Simulation summary

We ran SevenNet-0 (machine-learned potential) on Lu₂Ge₂O₅ (P3̄m1) (remark: doubtful: it includes the strain energy of another functional's geometry) and found that its formation energy per atom is -2.15 eV/atom.

When Sr₂Pd₅Cd₅ (P6̄m2) is calculated with DFT-PBEsol (remark: doubtful: it includes the strain energy of another functional's geometry), the formation energy per atom is -0.39 eV/atom.

We ran DFT (LDA) on Sc₂Se₂Te (R3̄m) and found that its formation energy per atom is -1.57 eV/atom.

We ran PET-OMAD-S (machine-learned potential) on Hf₃ZrCP₃ (Amm2) and found that its formation energy per atom is -1.22 eV/atom.

We ran DFT-PBE on CaPbF₄ (R3̄m) and found that its formation energy per atom is -3.11 eV/atom.

When Nb3VN4 (Pm-3m) is calculated with revPBE (remark: doubtful: it includes the strain energy of another functional's geometry), the formation energy per atom is -0.83 eV/atom.

We ran PET-OMAD-S (machine-learned potential) on B₂NP (R3m) and found that its formation energy per atom is -0.38 eV/atom.

When NiPd (R3̄m) is calculated with MACE-MPA-0 (machine-learned potential), the formation energy per atom is 0.06 eV/atom.

We ran DFT-PBE on γ-iron disilicide and found that its formation energy per atom is -0.26 eV/atom. Experimentally, FeSi2 (β-lebeauite, Cmce) has a formation enthalpy of -19.4 kcal/mol (298 K).

When LaNiIn₄ (Cmcm) is calculated with DFT-PBE, the formation energy per atom is -0.40 eV/atom.

When Al₂NP (R3m) is calculated with PBE+D3(BJ), the formation energy per atom is -0.69 eV/atom.

We ran SevenNet-l3i5 (machine-learned potential) on Heusler MnFe₂Al (Fm3̄m) (remark: not the ground state) and found that its formation energy per atom is -0.24 eV/atom.

We ran SCAN on RbSrLaWO₆ (F4̄3m) (remark: doubtful: it includes the strain energy of another functional's geometry) and found that its formation energy per atom is -2.87 eV/atom.

When orthorhombic iridium monosilicide is calculated with DFT (LDA), the formation energy per atom is -0.74 eV/atom. Experiment gives IrSi (Pnma) a formation enthalpy of -134 kJ/mol (298 K).

When In₂AlAsSb₂ (P3m1) is calculated with DFT-PBEsol, the formation energy per atom is -0.13 eV/atom.

When zinc-blende ZnSe (F-43m) is calculated with PET-MAD-S 1.6 (machine-learned potential) (remark: doubtful: it includes the strain energy of another functional's geometry), the formation energy per atom is -0.87 eV/atom. As measured, it has a formation enthalpy of -38 kcal/mol, or -0.824 eV/atom (298 K).